- amorphous Ga-Zn oxide (Ga:Zn = 1:1), O atom (bonded to 1 Ga and 2 Zn; 3.22 Å from the defect) at an O vacancy holding one H (charge -1; as H on metal; the missing O was bonded to 1 Ga and 3 Zn; nearest metals Zn at 1.7 Å, Zn at 1.9 Å, Ga at 2.2 Å, Zn at 2.6 Å and Ga at 3.2 Å): LAK on r2SCAN geometries (remark: such values missed their lab check; a learned potential made the glass; metals trap two of the electrons) nuclear quadrupole coupling constant C_Q of ¹⁷O 4.80 MHz
- non-crystalline Ga-Zn oxide of metal composition Ga:Zn = 5:1, O atom (bonded to 2 Ga and 1 Zn at 1.82 to 2.06 Å), defect-free, quenched sample 3: r2SCAN with semicore states (remark: such values missed their lab check; a learned potential made the glass) nuclear quadrupole coupling constant C_Q of ¹⁷O 5.53 MHz
- amorphous Ga2O3, O atom (bonded to 3 Ga; 3.33 Å from the defect) at an O vacancy with one H 2.3 Å away (charge -1; as H on metal; the missing O was bonded to 3 Ga; the metals nearest to the vacant site are Ga at 1.0 Å, Ga at 1.7 Å, Ga at 3.0 Å, Ga at 3.5 Å and Ga at 3.6 Å): DFT (r2SCAN) (remark: such values missed their lab check; a learned potential made the glass; metals trap two of the electrons; includes a lasting rearrangement of the glass) nuclear quadrupole coupling constant C_Q of ¹⁷O 7.00 MHz, asymmetry parameter η of the electric field gradient tensor 0.20
- non-crystalline In-Ga oxide of metal composition In:Ga = 1:5, O atom (bonded to 1 In and 2 Ga; 3.26 Å from the defect) at an O vacancy holding two H (charge +2; as one H on metal and a hydroxyl; the missing O was bonded to 1 In and 2 Ga; nearest metals Ga at 1.8 Å, Ga at 1.9 Å, In at 2.5 Å, Ga at 3.2 Å and Ga at 3.6 Å): DFT (r2SCAN) (remark: such values missed their lab check; a learned potential made the glass; the sign means little, as η is near 1) nuclear quadrupole coupling constant C_Q of ¹⁷O 4.13 MHz, asymmetry parameter η of the electric field gradient tensor 0.90